Simulation summary

Calculations on C14H9Cl3N2OS (space group No. 2) with r²SCAN yield a r2SCAN gap without the coupling of 3.20 eV.